Simulation summary

V-Cr-Rh compound V2CrRh5 [Amm2] by optB86b-vdW (remark: not the ground state; doubtful: it includes the strain energy of another functional's geometry) -> energy of mixing from Cr3Rh5 and V3Rh5 in the Amm2 structure -40.03 meV/atom